Calculated properties

| formula | space group | theory | electron mass (at 15° from the normal to the ab plane) [m_e] | electron mass (at 15° from a) [m_e] | electron mass (along b) [m_e] |
|---|---|---|---|---|---|
| monoclinic GaAl<sub>2</sub>Te<sub>3</sub> | C2/m, no. 12 | r2SCAN+rVV10 | 0.26 | 0.49 | 0.80 |